Compound, Case, Theory, Remark, Result
reaction Al(CH3CH(CH2)CH3)2* + Ni(tmeda)Cl2* → Al(CH3CH(CH2)CH3)2Cl* + Ni(tmeda)Cl* on Al/Ni-terminated NiAl(110), tmeda: tetramethylethylenediamine, harmonic transition-state theory on r²SCAN+rVV10//rev-vdW-DF2, "the same calculation in rev-vdW-DF2 missed its lab check on barriers; the path may rise further; only an estimate, as no saddle converged; further bonds break past the saddle", "log10(kf/s⁻¹) at 200 °C, per site at unit coverages 8.5; log10(kf/s⁻¹) at 300 °C, per site at unit coverages 9.1; log10(kf/s⁻¹) at 400 °C, per site at unit coverages 9.5; log10 of the reverse rate constant in s⁻¹ at 300 °C, per site at unit coverages 3.6"
gaseous Fe(acac)3⁺, "triplet, cation of: tris(acetylacetonato)iron", PBE0-D3(BJ)//ωB97X-D3(BJ), "the quintet is spin-contaminated, so the true gap may differ much; a ground state's spin is unsure", ΔE_elec (quintet − triplet) 0.02 eV
H-terminated 4H-SiC(11-20), "reaction Al(CH3)3(g) + H* → Al(CH3)2* + CH4(g) (exchange with a surface group; the two bonds swap partners) at a surface Si atom, computational cell spanning 1.07 nm^2", transition-state theory on r²SCAN+rVV10, not checked against measurements, "log_10 r for barrier crossing from the gas phase (r in s⁻¹ per unoccupied site, p = 1 Torr, T = 1100 °C) -2.8; log_10 r for barrier crossing from the gas phase (r in s⁻¹ per unoccupied site, p = 1 Torr, T = 1350 °C) -2.1; log_10 r for barrier crossing from the gas phase (r in s⁻¹ per unoccupied site, p = 1 Torr, T = 1600 °C) -1.6; common logarithm of the rate coefficient in s⁻¹ for reaction from the adsorbed state at T = 1100 °C 6.4; common logarithm of the rate coefficient in s⁻¹ for reaction from the adsorbed state at T = 1350 °C 7.3; common logarithm of the rate coefficient in s⁻¹ for reaction from the adsorbed state at T = 1600 °C 8.0"
Al(CH3)2* + Ti(CH3)Cl3* -> Al(CH3)2Cl* + Ti(CH3)Cl2* on Al-terminated Al3Ti (110), -, harmonic transition-state theory on optB88-vdW//rev-vdW-DF2, the same calculation in rev-vdW-DF2 missed its lab check on barriers; further bonds break past the saddle, "log10(kf/s⁻¹) at 200 °C, per site at unit coverages 7.5; log10(kf/s⁻¹) at 300 °C, per site at unit coverages 8.3; log10(kf/s⁻¹) at 400 °C, per site at unit coverages 8.8"